DFT results

According to r2SCAN+U+rVV10, Ba2CuF6 in Cmce has a density of 5.63 g/cm³ and an energy above competing phases of -21 meV/atom.